First-principles data

PBEsol predicts that CaSrNb2O6 in P4/mmm (remark: without LO-TO splitting) has a top optical phonon of 686 cm-1. PET-OMat-S (machine-learned potential) predicts that Mn2SbBr in P3m1 (remark: doubtful: it includes the strain energy of another functional's geometry) has an energy of formation of 0.12 eV/atom.